According to GGA-PBEsol, a bismuth dopant on a lead site in tetragonal lead titanate (Bi doping level: 25%) has a unit-cell parameter a of 3.906 Å, a c lattice constant of 4.105 Å, a mean distance between the dopant and its 8 nearest neighbours of 2.552 Å and a lattice volume change on a per-atom basis of -0.481 %.